Simulation summary

Task: estimate the G0W0 with spin-orbit coupling result for Bi2MgHfO8 (Imm2).
Answer: calculated bandgap 1.45 eV

Task: estimate the r²SCAN result for Ga<sub>6</sub>Mn<sub>2</sub>P (P4/mmm).
Answer: density 4.87 g/cm3, E<sub>hull</sub> (compound itself excluded from the hull) 402 meV atom⁻¹, cohesive energy 2.83 eV/atom and N(E<sub>F</sub>) 0.30 per eV per atom